Computed values

| Compound | Symmetry | System | Theory | Volume [Å³/atom] |
|---|---|---|---|---|
| RbKSe6At2 | R3 | - | PET-MAD-S 1.6 (machine-learned potential) | 46 |
| Zr4PdZn | Cmmm | - | HSE06 | 20 |
| Ag2Ga2S3Te | C2 | -0.75% biaxial strain parallel to (010) | PET-OMat-S (machine-learned potential) | 24 |
| Mg2NiCu | Fm-3m | - | SCAN+rVV10 | 14 |